Task: estimate the SevenNet-0 (machine-learned potential) result for Sr3In6PbAs5 (space group P31m) (close pair).
Answer: energy of the pair relative to the two isolated defects 0.085 eV

Task: estimate the PBE+D3(BJ) result for an atomically thin sheet of monoclinic MoReS2Se2 (space group Cm) (2 layers).
Answer: electronic density of states near the Fermi level (within about 0.2 eV) 0.436 states/eV per atom

Q: What does PET-OMat-S (machine-learned potential) give for the (010) surface of Fe2PtNi (space group C2/m) (5.4 Å film)?
A: The γ_surf is 2.12 J/m^2.

Task: estimate the LDA result for tetragonal Si2GeC (space group P-4m2).
Answer: volume per atom 14.5 Å3/atom

Q: What does rSCAN give for cubic BaSrZrTiO6 (space group F-43m) (remark: doubtful: it includes the strain energy of another functional's geometry)?
A: The mixing enthalpy with respect to Fm-3m Ba2ZrTiO6 and Fm-3m Sr2ZrTiO6 is 4.930 meV per atom.

Task: estimate the PBE+D3(BJ) result for a sheet of CdTeMoO6 (space group P-421m) (2 layers) (remark: doubtful).
Answer: orientationally averaged effective hole mass (harmonic average) 2.112 m₀

Q: What does LDA give for Sb at the Zn position in rhombohedral CdZnSeTe (space group R3m) (1 in 7) (remark: doubtful: it includes the strain energy of another functional's geometry)?
A: The substitution energy E_sub is 2.70 eV.

Task: estimate the PBE result for a (0001) film of Al2O3 (about 9 Å thick, with In for the outermost Al).
Answer: conduction band minimum below the vacuum level 2.41 eV

Q: What does PBE give for trigonal Ga3AlAs4 (space group P3m1)?
A: The lattice constant a is 4.051 Å and the c-axis lattice parameter is 13.33 Å.

Q: What does PBE+D3(BJ) give for Sb at the Se position in trigonal Mo2S3Se (space group P-3m1) (1 in 6)?
A: The substitution energy E_sub is 1.88 eV.

Task: estimate the PBE result for As at the Ge position (next to 4 Ge) in trigonal Ge3C (space group P-3m1) (1 in 24).
Answer: substitution energy E_sub 0.36 eV

Q: What does HSE06@PBE give for a (11-20) slab of trigonal CdZn2Se3 (space group P3m1) (8.3 Å film)?
A: The calculated Eg is 2.46 eV.

Task: estimate the HSE06@PBE result for rhombohedral InGaO3 (space group R3c).
Answer: calculated largest spacing between adjacent energy levels near the Fermi level 2.949 eV and calculated energy of the lowest unoccupied state relative to the highest occupied state 2.949 eV
When InGaO3 (β-Ga2O3 type, C2/m) is measured, the band gap is 3.3 eV (approximate).

Task: estimate the r2SCAN result for Y3InP2N2 (space group P4/mmm).
Answer: formation energy from the elements -1.10 eV atom⁻¹

Task: estimate the PET-OMAD-S (machine-learned potential) result for a (11-20) slab of trigonal Ta2CN (space group P3m1) (6.5 Å film).
Answer: γ_surf 1.84 J/m^2

Q: What does LAK give for tetragonal Ba2ZrNbO6 (space group P4/mmm)?
A: The electronic density of states near the Fermi level (within about 0.4 eV) is 0.211 states/eV per atom.

Task: estimate the vdW-DF result for the (10-10) surface of lonsdaleite (C) (space group P63/mmc) (17.4 Å film, hydrogen-capped).
Answer: ionisation energy 3.28 eV

Task: estimate the rev-vdW-DF2 result for neutral antisite Mo on the Al sublattice (next to 8 Al, 2 Mo and 2 Ti) in monoclinic TiMoAl6 (space group C2/m) (24-atom cell, from the pure elements) (remark: doubtful: it includes the strain energy of another functional's geometry).
Answer: formation enthalpy 1.43 eV

Q: What does MACE-MPA-0 (machine-learned potential) give for HfSn3O8 (space group P2/m)?
A: The volume per atom is 12.6 Å3/atom.

Task: estimate the r2SCAN result for triclinic Bi2V2O7Cl (space group P1) (middle pair).
Answer: lattice constant a 7.037 Å, b-axis lattice constant 7.449 Å, c-axis lattice parameter 7.566 Å and closest separation of the Cl atom pair 3.536 Å

Task: estimate the LDA result for a (1 0 0) slab of monoclinic Ba2Ca5 (space group C2/m) (13.1 Å film) (remark: doubtful: it includes the strain energy of another functional's geometry).
Answer: γ_surf 0.70 J/m^2

Task: estimate the LDA result for N at the O position in tetragonal CuO (space group P42/mmc) (1 in 16).
Answer: electronic density of states near the Fermi level (within about 0.4 eV) 0.534 states/eV per atom

Task: estimate the PBE+D3 result for the (0001) surface of K3P (space group P63/mmc) (20.3 Å film) (remark: doubtful: it includes the strain energy of another functional's geometry).
Answer: γ_surf 0.32 J/m^2

Q: What does PBE0@PBE give for monoclinic In4Ga2P3As3 (space group Cm)?
A: The calculated largest spacing between adjacent energy levels near the Fermi level is 1.647 eV and the calculated energy of the lowest unoccupied state relative to the highest occupied state is 1.647 eV.